Simulation summary

LAK on r2SCAN geometries predicts that a Ga atom (bonded to 4 O; 3.98 Å from the defect) at an O vacancy (charge +2; the missing O was bonded to 3 Ga; nearest metals Ga at 2.2 Å, Ga at 2.6 Å, Ga at 2.9 Å, Ga at 3.1 Å and Ga at 3.1 Å) in amorphous indium gallium oxide with an atomic In:Ga ratio of 1:5 (remark: such values missed their lab check; a learned potential made the glass) has a ⁷¹Ga C_Q of -17.3 MHz.